crystal, space group, theory, formation energy [eV per atom]
FeCuSb, R3m, r2SCAN meta-GGA, 0.10